Task: estimate the RPBE ΔSCF on r²SCAN+rVV10 geometries result for a surface W atom (bonded to 10 W, and to Si of the adsorbate; level with the adsorbate-free surface's top heavy atom) beside reacted SiMe2(NMe2)2 (split into C5H15N2Si (on W) and CH3 (on W)) on adsorbate-free W (110) facet (coverage = 0.88/nm2) (remark: its lab check passed, but had no case like this; other products may be lower).
Answer: W 4f7/2 core-electron binding energy (CEBE) from EF on a scale anchored to one measured line 30.96 eV and W 4f7/2 core-level shift with respect to the substrate line -0.43 eV